the gas-phase dissociative ionization e⁻ + Ti(NMe2)(OH) → Ti(OH) + NMe2⁺ + 2 e⁻
functional: B2GP-PLYP-D3(BJ)//ωB97X-D3(BJ)
remark: not checked against measurements; a ground state's spin is unsure; the ion is taken intact, though it has a lower isomer
thermochemical threshold energy at 0 K: 12.51 eV

pristine MgO(100), N atom (bonded to 2 C and Si) of intact adsorbed SiH3(NiPr2), 0.71 nm⁻² coverage
functional: HSE06 ΔSCF on r2SCAN+rVV10 geometries
remark: not checked against measurements
core-level N 1s binding-energy shift (relative to N bonded to 2 C and Si in gaseous SiH3(NiPr2)): -1.33 eV

HNMe2 adsorbed on α-cristobalite SiO2(101) with 4.9 single silanols per nm², coverage 0.61 per nm², intact
functional: ωB97M-V//r2SCAN+rVV10
remark: the same calculation in r2SCAN+rVV10 missed its lab check
adsorption energy (negative if bound): -0.80 eV

the gas-phase dissociative ionization e⁻ + Zn(nBu) → Zn⁺ + nBu + 2 e⁻
functional: ωB97M-V//ωB97X-D3(BJ)
remark: not checked against measurements
thermochemical threshold energy at 0 K: 9.87 eV

initially bare CoSi2(111), ending in a Si-Co-Si trilayer, after adsorbing 8.2 F per nm², removal of one surface atom as CoF3(g), A = 1.10 nm² per surface cell
functional: r2SCAN+rVV10
remark: not checked against measurements; an upper bound
removal energy (at the easiest site found, with any ligands taken from the surface): 9.46 eV

zinc-blende GaP in F-43m, No. 216, O(P) defect, charge 0, spin 1/2, about C3v symmetry, nucleus: O with 3 Ga at 2.00 Å, part of the defect, 2.9 Å from the atom with the most spin
functional: r2SCAN on HSE06 geometries
quadrupole coupling eQVzz/h of ¹⁷O: 6.45 MHz
net spin on the atom (in its Voronoi cell): 0.099 electrons

reduced-density amorphous InGaZnO4 (ρ = 5.53 g cm⁻³), O atom (bonded to 2 Ga and 1 Zn; 2.42 Å from the defect) at an O vacancy (charge 0; the missing O was bonded to 1 Ga and 2 Zn; nearest metals Ga at 1.4 Å, Zn at 1.8 Å, Ga at 2.9 Å, Zn at 3.1 Å and Ga at 3.8 Å)
functional: r2SCAN
remark: not checked against measurements; a learned potential made the glass; with the core hole its sign may differ
initial-state O 1s binding-energy shift (relative to its element's mean in the defect-free film): -0.41 eV
initial-state O 1s binding-energy shift (relative to the same atom without the defect): -0.39 eV

CaInPd in Pnma, No. 62, r²SCAN meta-GGA geometry, axes labelled c, a, b from longest to shortest
functional: r2SCAN+SOC
ballistic conductance per area (across the (001) plane): 0.334 ×10¹⁵ S/m²
ballistic conductance per area (across the (100) plane): 0.379 ×10¹⁵ S/m²
ballistic conductance per area (across the (010) plane): 0.540 ×10¹⁵ S/m²
ballistic conductance per area (across the (110) plane): 0.531 ×10¹⁵ S/m²
ballistic conductance per area (across the (101) plane): 0.373 ×10¹⁵ S/m²
ballistic conductance per area (across the (011) plane): 0.513 ×10¹⁵ S/m²

the reaction AlH(CH3)2Cl* → AlH(CH3)2* + Cl* on Al-terminated RuAl(100)
functional: rev-vdW-DF2
remark: this method missed its lab check
activation barrier from the adsorbed reactant: 0.10 eV

gaseous TiCpF, name: (cyclopentadienyl)fluorotitanium
functional: ωB97M-V//ωB97X-D3(BJ)
ground-state spin multiplicity: 3

non-crystalline In-Zn oxide of metal composition In:Zn = 1:2, Zn atom (neighbours O at 1.86 and 1.89 Å; nearest metal In at 3.01 Å; 1.89 Å from the defect) at an O vacancy (charge +1; the missing O was bonded to 1 In and 3 Zn; nearest metals Zn at 1.9 Å, Zn at 2.5 Å, In at 2.5 Å, Zn at 2.7 Å and Zn at 3.0 Å)
functional: HSE06 on r2SCAN geometries
remark: not checked against measurements; a learned potential made the glass; the isotropic part lacks core polarization; this form is never the stable one in HSE06
isotropic ⁶⁷Zn hyperfine coupling: 260 MHz
principal ⁶⁷Zn hyperfine value (smallest in size): 250 MHz
principal ⁶⁷Zn hyperfine value (middle in size): 254 MHz
principal ⁶⁷Zn hyperfine value (largest in size): 275 MHz

zinc-blende Si0.5Ge0.5, Cu(i) defect, an ordered alloy, charge 0, spin 1/2, about Td symmetry, nucleus: Ge with 4 Si at 2.40 Å, 4.81 Å from the atom with the most spin, mean of 4 alike
functional: DD-PBE0 on HSE06 geometries
remark: probably depends on the cell's size
net spin on the atom (in its Voronoi cell): 0.002 electrons

SnO2 (P42/mnm) with a substitutional hydrogen concentration of 1.7×10²¹ cm⁻³ (3.12% of the oxygen positions), neutral dopants on a regular lattice, r2SCAN cell of the dopant-free crystal, SOC off
functional: HSE06 on r2SCAN geometries
remark: this method missed its lab check
calculated change in the band gap on doping (between the host-like band edges): 0.282 eV

bcc Mo(110) / one sheet of 2H-MoS2 / bcc Mo(110) junction, listed from the bottom up, matched at 6:5:6 surface cells, strained by up to 1.5%, each crystal's close-packed rows turned from the last one's by 19° then 19°, taking the sheet's zigzag rows
functional: rev-vdW-DF2
remark: the same calculation in r2SCAN missed its lab check; an idealized interface
work of adhesion (between the 2H-MoS2 and the upper Mo): 1.75 J/m²

monoclinic HfO2 in P2_1/c, No. 14, Rh(Hf) defect, spin magnetic moments of 1 and 0 μB in charge states 0 and -1, respectively
functional: HISS
remark: the host also self-traps holes; such values missed their lab check
emission width at 0 K (hole capture at charge -1): 0.53 eV

aqueous conversion of [InCl3(H2O)3] (distorted octahedral, singlet) to [InCl3(H2O)] (tetrahedral, singlet), atom balance closed with H2O(liq)
functional: r2SCAN-D4/SMD//B3LYP-D4 with no outer waters
remark: not checked against measurements
standard Gibbs energy change at 25 °C: 18.8 kJ/mol